First-principles data

Calculations on Ga_{Sn} in Sn1 Ti3 (Pm-3m, #221) (substituted fraction x = 1/8) with optB86b-vdW yield a density of electronic states g(E) within roughly 0.4 eV on either side of the Fermi level of 1.489 states/eV per atom.

Calculations on Cd1 Co2 F6 (P-31m, #162) with HSEsol (remark: doubtful) yield a harmonic mean of the directional hole effective masses of 8.887 m_e.

Calculations on Sb_{Ge} (site 2 of 3) in Ge4 In1 Pd3 Sr2 (C222, #21) (substituted fraction x = 1/12) with r2SCAN yield a density of electronic states g(E) within roughly 0.4 eV on either side of the Fermi level of 0.400 states/eV per atom.

With PET-OMAD-S (machine-learned potential), we obtain for B1 P1 Ta2 (P6_3/mmc, #194) a min. optical phonon freq. at Γ (imag. as negative) of 95.29 cm⁻¹.

With PBEsol, we obtain for Br5 In1 Na4 (I4/m, #87) an elastic-constant Debye temperature TD of 181.9 K.

With BEEF-vdW, we obtain for Ni4 Ru1 (Immm, #71) a density of electronic states g(E) within roughly 0.2 eV on either side of the Fermi level of 1.559 states/eV per atom.

Calculations on dimolybdenum carbide (I4/mcm, #140) with r2SCAN yield a cell volume per atom of 11.8 A^3/atom.

With SevenNet-l3i5+D3(BJ) (machine-learned potential), we obtain for the (100) surface of Bi2O2Se (C2/c) (8.3 Å film) a γ_surf of 0.48 J m⁻².

With r2SCAN0, we obtain for S_{Br} (3-fold site) in Br4 Ca1 Li2 (C2/m, #12) (substituted fraction x = 1/20) a computed E_gap (HOMO-LUMO) of 3.688 eV, a total spin magnetic moment of the cell of 1 μB and a largest single-site spin moment (m_max) of 0.535 μB.

With r2SCAN, we obtain for N substituting for O (site 2 of 2) in LuH2O2Cl (Pnma) (6.25% N) (remark: doubtful: the result may have an error that comes from the set-up or the analysis) a largest single-site spin moment (m_max) of 0.255 μB.

Calculations on a 2D form of Pt3 Se5 Te5 V2 (Cm, #8) (number of layers: 1) with r2SCAN+D3(BJ) yield a ΔEf of -0.39 eV per atom.

Calculations on Nb substituting for Sn in MnCo2Sn (Fm-3m) (1 in 8) with PET-OMat-S (machine-learned potential) yield a ΔE_sub of 0.09 eV.

Calculations on Cs2 Li2 Se4 Ti1 (C222, #21) with r2SCAN yield a ΔEf of -1.53 eV per atom.

With MS1, we obtain for the Cd1 S1 Se1 Zn1 (110) surface (Pmn2_1, #31) (d_slab = 14.0 Å) (remark: doubtful: it includes the strain energy of another functional's geometry) a γ_surf of 0.32 J m⁻².

Calculations on Zn_{Ge} in A15 Mo3Ge (substituted fraction x = 1/8) with r2SCAN yield a ΔE_sub of 0.32 eV.

Calculations on neutral Li_{Zr} (site 2 of 2) in Li1 Zr3 (I4/mmm, #139) (32-atom supercell) with r2SCAN yield a density of electronic states g(E) within roughly 0.4 eV on either side of the Fermi level of 1.043 states/eV per atom.